Calculated properties

r2SCAN predicts that an O atom (neighbours Ga at 1.88 Å (which has 4 O), Zn at 1.98 Å (3 O), Zn at 2.04 Å (4 O), In at 2.37 Å (5 O); 3.19 Å from the defect) at an O vacancy (charge +1; the missing O was bonded to 1 In and 2 Zn; nearest metals Zn at 1.9 Å, Zn at 2.0 Å, In at 2.7 Å, Ga at 3.6 Å and Zn at 3.6 Å) in amorphous InGaZnO4 (cooled at 270 K/ps) (remark: not checked against measurements; a learned potential made the glass; this form is never the stable one in HSE06) has an A_iso(¹⁷O) of -49.0 MHz, a ¹⁷O hyperfine coupling Axx (smallest-magnitude principal value) of -39.7 MHz, a principal value of A(¹⁷O) with the second-largest magnitude of -39.8 MHz and a ¹⁷O hyperfine coupling Azz (largest-magnitude principal value) of -67.5 MHz.